Calculated properties

[r2SCAN] a-InGaZnO4 (cooling rate 3 K/ps), In atom (neighbours O at 2.09, 2.13, 2.15, 2.24, 2.25 and 2.26 Å; nearest metal Ga at 2.89 Å; 2.22 Å from the defect) at an O vacancy (charge +2; the missing O was bonded to 3 In; nearest metals In at 2.2 Å, In at 2.3 Å, In at 2.4 Å, Zn at 2.8 Å and Ga at 3.4 Å) (remark: not checked against measurements; a learned potential made the glass; includes a lasting rearrangement of the glass; without the cell's charged background, about 0.2 eV higher per unit of positive charge; with the core hole its sign may differ): initial-state indium 1s core-electron binding energy minus its mean value in the film without defects = 0.07 eV, ΔEB(In 1s, initial state) with respect to the same site in the defect-free cell = 0.69 eV